Calculated properties

| crystal | space group | case | method | remark | ΔH_f [eV/atom] |
|---|---|---|---|---|---|
| AlIn3O6 | #148 | R3 configuration, 12% heteroatomic pairs | PBE | doubtful: it includes the strain energy of another functional's geometry | -1.82 |
| NaAgCuF4 | #7 | - | SevenNet-l3i5 (machine-learned potential) | - | -1.77 |